HSE06 + one-dimensional multiphonon theory run on hexagonal La2O3, vanadium on the lanthanum site, total magnetization (μB): 1 for q = +1, 2 for q = 0 (remark: the host also self-traps holes; from an extrapolated curve; such values missed their lab check badly, and real capture can be far faster) finished: σp (direct multiphonon, 300 K, q = 0) = 1.5e-20 cm², σp (direct multiphonon, 150 K, q = 0) = 9.3e-22 cm², σp (direct multiphonon, 450 K, q = 0) = 1.7e-19 cm², Cp (300 K, direct multiphonon capture, defect charge q = 0 before capture) = 1.1e-13 cm³/s, apparent activation energy Eσ for hole capture at charge 0, from the cross-section near 300 K = 0.15 eV
HISS + one-dimensional multiphonon theory with HSE06 coupling run on alpha-quartz SiO2 (P3221), F on O's site next to Sn on Si's site, net spin 1 μB at charge 0 and 0 μB at charge -1, in a metastable form at charge 0 (remark: it has rearranged away from the named sites; one vibration describes it poorly; such values missed their lab check badly, and real capture can be far faster) finished: σn(T = 300 K) for direct multiphonon capture of an electron at a defect of charge 0 = 1.1e-22 cm²
DD-r2SCAN + one-dimensional multiphonon theory with HSE06 coupling run on 3C-SiC (F-43m, cubic), vanadium on the silicon site, total magnetization (μB): 1 for q = 0, 2 for q = -1 (remark: other routes probably dominate; depends on where the coupling is taken; such values missed their lab check badly, and real capture can be far faster) finished: σn(T = 300 K) for direct multiphonon capture of an electron at a defect of charge 0 = 9.7e-21 cm²
DD-r2SCAN + one-dimensional multiphonon theory with HSE06 coupling run on cubic Y2O3, point defect Sn_Y, 6-fold O-coordinated Y site, mean distance 2.28 Å, total magnetic moment 0 μB for q = +1 and 1 μB for q = 0 (remark: one charge is never the lowest (negative U); from an extrapolated curve; near or past the s-wave limit, so it only shows fast capture; such values missed their lab check badly, and real capture can be far faster) finished: σn(T = 300 K) for direct multiphonon capture of an electron at a defect of charge +1 = 3.6e-12 cm²
DD-r2SCAN + one-dimensional multiphonon theory with HSE06 coupling run on monoclinic ZrO2 (P21/c, monoclinic), point defect Ir_Zr, total magnetization (μB): 4 for q = +3, 3 for q = +2 (remark: the spin is unsure; the host also self-traps holes; from an extrapolated curve; the repulsion is overstated; such values missed their lab check badly, and real capture can be far faster) finished: σp (direct multiphonon, 300 K, q = +2) = 3.5e-21 cm²
r2SCAN + one-dimensional multiphonon theory with HSE06 coupling run on Si, point defect Pt_i, total magnetization (μB): 1 for q = +1, 0 for q = 0 (remark: one charge would lose its carrier to a band; depends on the cell's size; from an extrapolated curve; such values missed their lab check badly, and real capture can be far faster) finished: σp (direct multiphonon, 300 K, q = 0) = 4.9e-16 cm²
HISS + one-dimensional multiphonon theory with HSE06 coupling run on Al1 N1, Ca_Al–H_i, total magnetization (μB): 1 for q = -1, 0 for q = -2 (remark: one charge is never the lowest (negative U); the pair isn't bound at some charges; from an extrapolated curve; other routes probably dominate; depends on where the coupling is taken; such values missed their lab check badly, and real capture can be far faster) finished: σp (direct multiphonon, 300 K, q = -2) = 5.2e-21 cm²
HISS + one-dimensional multiphonon theory with HSE06 coupling run on O1 Zn1, Ag_Zn–V_O, total magnetization (μB): 1 for q = +2, 0 for q = +1 (remark: such values missed their lab check badly, and real capture can be far faster) finished: σp (direct multiphonon, 300 K, q = +1) = 1.6e-18 cm²
HSE06 + one-dimensional multiphonon theory run on Mg1 O1, point defect O_i, total magnetization (μB): 0 for q = 0, 1 for q = -1 (remark: one charge is never the lowest (negative U); other routes probably dominate; such values missed their lab check badly, and real capture can be far faster) finished: σp (direct multiphonon, 300 K, q = -1) = 1.6e-19 cm², σp (direct multiphonon, 150 K, q = -1) = 1.5e-19 cm², σp (direct multiphonon, 450 K, q = -1) = 4.3e-19 cm², Cp (300 K, direct multiphonon capture, defect charge q = -1 before capture) = 1.2e-12 cm³/s, apparent activation energy Eσ for hole capture at charge -1, from the cross-section near 300 K = 0.04 eV
r2SCAN + one-dimensional multiphonon theory with HSE06 coupling run on Ga1 N1, Mg_Ga–V_Ga, total spin moment of 0 μB in the 0 charge state and 1 μB in the -1 charge state, with a metastable structure in the -1 charge state (remark: the spin is unsure; a lower electronic state was found; other routes probably dominate; such values missed their lab check badly, and real capture can be far faster) finished: σp (direct multiphonon, 300 K, q = -1) = 8.1e-17 cm²
HSE06 + one-dimensional multiphonon theory run on α-Al2O3 (R-3c, rhombohedral), point defect C_Al, total magnetization (μB): 1 for q = -2, 2 for q = -3 (remark: one charge is never the lowest (negative U); the spin is unsure; such values missed their lab check badly, and real capture can be far faster) finished: σn(T = 300 K) for direct multiphonon capture of an electron at a defect of charge -2 = 1.2e-18 cm², σn(T = 150 K) for direct multiphonon capture of an electron at a defect of charge -2 = 9.5e-20 cm², σn(T = 450 K) for direct multiphonon capture of an electron at a defect of charge -2 = 4e-18 cm², Cn (300 K, direct multiphonon capture, defect charge q = -2 before capture) = 2.3e-11 cm³/s, apparent activation energy for thermally activated electron capture, from σn(T) near 300 K, capture at charge -2 = 0.08 eV
r2SCAN + one-dimensional multiphonon theory with HSE06 coupling run on antiferrodistortive SrTiO3, point defect Re_Ti, total magnetization (μB): 2 for q = +1, 3 for q = 0 (remark: the carrier changes its orbital on the way; depends on the cell's size; may include a distortion of the host itself; such values missed their lab check badly, and real capture can be far faster) finished: σn(T = 300 K) for direct multiphonon capture of an electron at a defect of charge +1 = 9.3e-15 cm²
HSE06 + one-dimensional multiphonon theory run on beta-Ga2O3 (C2/m), Al on Ga's site next to a vacancy of O, on the O site with 3 Ga neighbours at a mean 1.91 Å and the Ga site with 6 O neighbours at a mean 2.00 Å, net spin 1 μB at charge +1 and 0 μB at charge 0, in a metastable form at charge 0 (remark: one charge is never the lowest (negative U); the pair isn't bound at some charges; near or past the s-wave limit, so it only shows fast capture; such values missed their lab check badly, and real capture can be far faster) finished: σn(T = 300 K) for direct multiphonon capture of an electron at a defect of charge +1 = 3.4e-12 cm², σn(T = 150 K) for direct multiphonon capture of an electron at a defect of charge +1 = 6.8e-12 cm², σn(T = 450 K) for direct multiphonon capture of an electron at a defect of charge +1 = 2.2e-12 cm², Cn (300 K, direct multiphonon capture, defect charge q = +1 before capture) = 7.6e-05 cm³/s, apparent activation energy for thermally activated electron capture, from σn(T) near 300 K, capture at charge +1 = -0.03 eV
HSE06 + one-dimensional multiphonon theory run on Ga1 In1 O4 Zn1 (P2/m, monoclinic), Sn_In–Zn_Ga, cations ordered, In site, first shell of 6 O with mean distance 2.19 Å, m_tot = 1 μB at q = +1 and 0 μB at q = 0 (remark: other routes probably dominate; such values missed their lab check badly, and real capture can be far faster) finished: σn(T = 300 K) for direct multiphonon capture of an electron at a defect of charge +1 = 2.5e-22 cm², σn(T = 150 K) for direct multiphonon capture of an electron at a defect of charge +1 = 9.2e-24 cm², σn(T = 450 K) for direct multiphonon capture of an electron at a defect of charge +1 = 3.1e-21 cm², Cn (300 K, direct multiphonon capture, defect charge q = +1 before capture) = 5.8e-15 cm³/s, apparent activation energy for thermally activated electron capture, from σn(T) near 300 K, capture at charge +1 = 0.16 eV
HSE06 + one-dimensional multiphonon theory run on In1 P1, point defect As_In, total magnetization (μB): 1 for q = +1, 0 for q = 0 (remark: such values missed their lab check badly, and real capture can be far faster) finished: σn(T = 300 K) for direct multiphonon capture of an electron at a defect of charge +1 = 2.8e-14 cm², σn(T = 150 K) for direct multiphonon capture of an electron at a defect of charge +1 = 1.7e-14 cm², σn(T = 450 K) for direct multiphonon capture of an electron at a defect of charge +1 = 3.7e-14 cm², Cn (300 K, direct multiphonon capture, defect charge q = +1 before capture) = 1.2e-06 cm³/s, apparent activation energy for thermally activated electron capture, from σn(T) near 300 K, capture at charge +1 = 0.02 eV
DD-r2SCAN + one-dimensional multiphonon theory with HSE06 coupling run on monoclinic HfO2 (P21/c, monoclinic), Si_Hf–W_Hf, total spin moment of 1 μB in the -1 charge state and 2 μB in the -2 charge state, with a metastable structure in the -2 charge state (remark: may be a broken-symmetry spin state; such values missed their lab check badly, and real capture can be far faster) finished: σn(T = 300 K) for direct multiphonon capture of an electron at a defect of charge -1 = 1.9e-16 cm²
HSE06 + one-dimensional multiphonon theory run on Hf1 O4 Zr1 (Pc, monoclinic), Al_Zr–H_i, total spin moment of 1 μB in the -1 charge state and 0 μB in the -2 charge state, with a metastable structure in the -2 charge state (remark: one charge is never the lowest (negative U); such values missed their lab check badly, and real capture can be far faster) finished: σn(T = 300 K) for direct multiphonon capture of an electron at a defect of charge -1 = 6.7e-19 cm², σn(T = 150 K) for direct multiphonon capture of an electron at a defect of charge -1 = 9.7e-21 cm², σn(T = 450 K) for direct multiphonon capture of an electron at a defect of charge -1 = 4.7e-18 cm², Cn (300 K, direct multiphonon capture, defect charge q = -1 before capture) = 5.9e-12 cm³/s, apparent activation energy for thermally activated electron capture, from σn(T) near 300 K, capture at charge -1 = 0.14 eV
HSE06 + one-dimensional multiphonon theory run on beta-Si3N4 (P63/m), C on Si's site next to C on Si's site, net spin 1 μB at charge +1 and 0 μB at charge 0, in a metastable form at charge 0 (remark: the pair isn't bound at some charges; such values missed their lab check badly, and real capture can be far faster) finished: σp (direct multiphonon, 300 K, q = 0) = 4.3e-15 cm², σp (direct multiphonon, 150 K, q = 0) = 5.9e-15 cm², σp (direct multiphonon, 450 K, q = 0) = 3.8e-15 cm², Cp (300 K, direct multiphonon capture, defect charge q = 0 before capture) = 5e-08 cm³/s, apparent activation energy Eσ for hole capture at charge 0, from the cross-section near 300 K = -0.01 eV
DD-r2SCAN + one-dimensional multiphonon theory with HSE06 coupling run on rutile (TiO2), point defect Re_Ti, total magnetization (μB): 0 for q = +3, 1 for q = +2 (remark: depends on the cell's size; from an extrapolated curve; other routes probably dominate; such values missed their lab check badly, and real capture can be far faster) finished: σn(T = 300 K) for direct multiphonon capture of an electron at a defect of charge +3 = 1e-16 cm²
HSE06 + one-dimensional multiphonon theory run on zinc-blende GaAs (F-43m), Os on Ga's site, net spin 1 μB at charge 0 and 2 μB at charge -1 (remark: the spin is unsure; other routes probably dominate; such values missed their lab check badly, and real capture can be far faster) finished: σn(T = 300 K) for direct multiphonon capture of an electron at a defect of charge 0 = 1.9e-19 cm², σn(T = 150 K) for direct multiphonon capture of an electron at a defect of charge 0 = 3.6e-19 cm², σn(T = 450 K) for direct multiphonon capture of an electron at a defect of charge 0 = 1.3e-19 cm², Cn (300 K, direct multiphonon capture, defect charge q = 0 before capture) = 9e-12 cm³/s, apparent activation energy for thermally activated electron capture, from σn(T) near 300 K, capture at charge 0 = -0.02 eV
HISS + one-dimensional multiphonon theory with HSE06 coupling run on rutile GeO2 (P42/mnm), Os on Ge's site, net spin 2 μB at charge 0 and 1 μB at charge -1 (remark: other routes probably dominate; such values missed their lab check badly, and real capture can be far faster) finished: σn(T = 300 K) for direct multiphonon capture of an electron at a defect of charge 0 = 5.1e-22 cm²
DD-r2SCAN + one-dimensional multiphonon theory with HSE06 coupling run on bixbyite In2O3 (Ia-3), N on O's site, net spin 1 μB at charge +2 and 0 μB at charge +1 (remark: one charge is never the lowest (negative U); other routes probably dominate; such values missed their lab check badly, and real capture can be far faster) finished: σn(T = 300 K) for direct multiphonon capture of an electron at a defect of charge +2 = 2.6e-16 cm²